DFT results

Task: estimate the WC result for Cu1 F6 Sn1 [R-3, #148] (remark: doubtful: a missing or small moment may come from starting with too little spin, or none).
Answer: magnetization M 0.00 μ_B/atom

Task: estimate the DFT (r2SCAN) result for Li1 Ni1 O2 [P4/mmm, #123] (+1.5% (110) biaxial strain).
Answer: magnetization M 0.40 μ_B/atom

Q: What does DFT (PBEsol) give for Mn1 O3 V1 [R32, #155]?
A: The magnetization M is 1.20 μ_B/atom.

Q: What does DFT (PBE) give for Fe5 Ni3 Pt2 [P2/m, #10] (at a pressure of 12 GPa)?
A: The magnetization M is 1.55 μ_B/atom.

Task: estimate the DFT (LDA) result for Co5 Ni1 Si3 [Amm2, #38] (constrained to the Pt₅NiSi₃ lattice).
Answer: magnetization M 0.52 μ_B/atom

Task: estimate the PBE+U result for Co2 Ga2 O8 Si1 [C2/m, #12].
Answer: magnetization M 0.00 μ_B/atom

Task: estimate the DFT (LDA) result for Cd1 Mn1 S2 [C2/m, #12] (+3% (001) biaxial strain, out-of-plane dimension fixed).
Answer: magnetization M 0.00 μ_B/atom

Q: What does DFT (r2SCAN) give for Ag2VAsO6 [P-1]?
A: The magnetization M is 0.00 μ_B/atom.